DFT results

rVV10 gives C6H4Br2O2S (space group Pc) (under biaxial strain of -1% in the (001) plane) (remark: doubtful) a mean electron effective mass of 0.93 m_e.